Simulation summary

tetragonal BaPtRuGe₂ in I-4m2, No. 119
functional: DFT (r2SCAN)
energy of formation: -0.71 eV per atom

cubic perovskite SrNbO3 in Pm-3m
functional: MACE-MPA-0 (machine-learned potential)
energy of formation: -2.91 eV per atom

NbGa in I41/amd
functional: DFT-PBEsol
energy of formation: -0.36 eV per atom

tetragonal Mo₂CoPt in I4/mmm, No. 139
functional: BEEF-vdW
energy of formation: -0.10 eV per atom

monoclinic Hg₃S₂Se in Cc, No. 9
functional: DFT-PBEsol
remark: doubtful: two programs disagree under PBEsol
energy of formation: -0.18 eV per atom

Ba3GeO in Pm-3m
functional: LAK
remark: doubtful: it includes the strain energy of another functional's geometry
energy of formation: -1.41 eV per atom

hexagonal HfZrB₄ in P6/mmm, No. 191, superlattice with 1/1 periodicity
functional: TM
energy of formation: -1.12 eV per atom

GaSe, sheet
functional: r2SCAN+D4
energy of formation: -0.63 eV per atom